compound; symmetry; functional; result
Mg2FeIr5B2; P4/mbm, tetragonal; r²SCAN; volume 12.8 Å³ per atom
MgVH4; P4/mmm, tetragonal; r²SCAN; "density 3.02 g/cm³; cohesive energy 2.84 eV/atom; states at Fermi level 0.14 per eV per atom"
K2MnPdCl6; P2_1/c, monoclinic; r2SCAN+U; volume 24.3 Å³ per atom
InAlTe3; Cc, monoclinic; HSE06; computed least direct gap 1.74 eV
CsVN2; Fd-3m; derived from the RPA on formation and cohesion (on PBEsol's orbitals); formation energy per N atom by the RPA -1.44 eV
MnFeAlSn; I-4m2, tetragonal; r²SCAN; "largest atomic moment 3.36 μB; magnetisation 0.00 T; size of the spin polarisation at Fermi level 0.0 %; lead of parallel spins over the best other order -87.5 meV per magnetic atom"
NaMgSb; P6_3/mmc, hexagonal; HSEsol; formation energy -0.51 eV per atom
YCr2Si2; I4/mmm, tetragonal; r²SCAN; volume 17.0 Å³ per atom
WMo2O6; P-31m, trigonal; r²SCAN; formation energy -2.10 eV per atom
Na4NpO5; I4/m, tetragonal; PBE; net magnetic moment 0.00 μB per atom
CrTiSiO5; C2/c, monoclinic; r2SCAN+U; energy above competing phases -1 meV/atom
Ba(OH)2·H2O; Pm; r2SCAN+rVV10; energy above competing phases 40 meV/atom
PbFCl-type strontium fluoroiodide; -; HSE06; computed band gap 5.44 eV
Ni5Sb; C2/m, monoclinic; PBEsol; volume 11.7 Å³ per atom
LiCrPO4; Pnma, orthorhombic; HSE06; "largest atomic moment 3.14 μB; magnetisation 0.00 T; lead of parallel spins over the best other order -7 meV per magnetic atom"
HoRhPb; P-62m, hexagonal; PBE; volume 22.0 Å³ per atom